- rhombohedral Ni3SnBiS2 in R-3m: r2SCAN density 7.88 g/cm^3, E_hull (compound itself excluded from the hull) 36 meV per atom, atomization energy per atom 3.95 eV per atom, DOS(EF) 0.27 per eV per atom
- monoclinic Pt2O3F2 in C2/m: r2SCAN density 9.10 g/cm^3, atomization energy per atom 3.95 eV per atom
- rhombohedral Pd3InPbSe2 in R-3m: r2SCAN density 9.09 g/cm^3, E_hull (compound itself excluded from the hull) 78 meV per atom, atomization energy per atom 3.69 eV per atom, DOS(EF) 0.71 per eV per atom
- cubic LiAu2Sn in Fm-3m: r2SCAN density 11.92 g/cm^3, atomization energy per atom 3.27 eV per atom, DOS(EF) 0.269 per eV per atom
- orthorhombic SrPdGa3 in Cmcm: r2SCAN density 6.65 g/cm^3, E_hull (compound itself excluded from the hull) -30 meV per atom, atomization energy per atom 3.54 eV per atom, DOS(EF) 0.27 per eV per atom
- orthorhombic HoZrO3 in Pnma: r2SCAN density 8.01 g/cm^3, E_hull (compound itself excluded from the hull) 222 meV per atom
- monoclinic CaHg2Cl6 in C2/m: r2SCAN+rVV10 density 4.40 g/cm^3, E_hull (compound itself excluded from the hull) 19 meV per atom, atomization energy per atom 2.77 eV per atom
- tetragonal Zr5Co3Cu in I4mm: r2SCAN density 7.36 g/cm^3, E_hull (compound itself excluded from the hull) 21 meV per atom, atomization energy per atom 5.40 eV per atom, DOS(EF) 0.69 per eV per atom
- ThBe2Ge2 in I4/mmm: r2SCAN density 7.89 g/cm^3, E_hull (compound itself excluded from the hull) 88 meV per atom, atomization energy per atom 4.60 eV per atom, DOS(EF) 0.25 per eV per atom
- triclinic CaSn2F6 in P-1: r2SCAN+rVV10 density 4.52 g/cm^3, E_hull (compound itself excluded from the hull) -8 meV per atom, atomization energy per atom 4.67 eV per atom
- Sr2Zn2As3 in C2/m: r2SCAN density 5.25 g/cm^3, E_hull (compound itself excluded from the hull) -2 meV per atom, atomization energy per atom 3.12 eV per atom
- tetragonal Ba2Ag3Ge5 in P-4m2: PBE density 6.75 g/cm^3, E_hull (compound itself excluded from the hull) 21 meV per atom, atomization energy per atom 3.33 eV per atom, DOS(EF) 0.35 per eV per atom
- monoclinic AuAsTe4 in C2/m: PBEsol density 8.24 g/cm^3, DOS(EF) 0.34 per eV per atom
- orthorhombic LaTe2O5Cl in Amm2: r2SCAN+rVV10 density 5.37 g/cm^3, E_hull (compound itself excluded from the hull) 66 meV per atom, atomization energy per atom 4.66 eV per atom
- LaMg2I7 in C2/m: r2SCAN+rVV10 density 4.87 g/cm^3, E_hull (compound itself excluded from the hull) 11 meV per atom, atomization energy per atom 3.24 eV per atom
- rhombohedral RhTe6Br3 in R-3c: r2SCAN+D4 density 5.88 g/cm^3, E_hull (compound itself excluded from the hull) -43 meV per atom
- triclinic GeF3 in P-1: r2SCAN density 4.01 g/cm^3, E_hull (compound itself excluded from the hull) -10 meV per atom, atomization energy per atom 4.07 eV per atom
- orthorhombic TlLa2CuTe4 in Cmcm: r2SCAN+rVV10 density 6.50 g/cm^3, E_hull (compound itself excluded from the hull) 41 meV per atom, atomization energy per atom 4.36 eV per atom
- Ti2CO in R-3m: r2SCAN+rVV10 density 5.15 g/cm^3, atomization energy per atom 7.00 eV per atom, DOS(EF) 0.443 per eV per atom
- Na5AuSe12 in P21: r2SCAN+rVV10 density 4.47 g/cm^3, E_hull (compound itself excluded from the hull) -5 meV per atom, atomization energy per atom 2.92 eV per atom
- monoclinic BaCo2Ge2O7 in C2/c: r2SCAN density 5.06 g/cm^3, E_hull (compound itself excluded from the hull) 33 meV per atom, atomization energy per atom 5.14 eV per atom
- tetragonal Tl5Se2I in I4/mcm: PBE density 7.82 g/cm^3, E_hull (compound itself excluded from the hull) 0 meV per atom, atomization energy per atom 2.53 eV per atom
- tetragonal YRu2As2 in I4/mmm: PBEsol density 8.55 g/cm^3, DOS(EF) 0.45 per eV per atom
- orthorhombic K2TeS2 in Imm2: r2SCAN+rVV10 density 3.15 g/cm^3, atomization energy per atom 3.05 eV per atom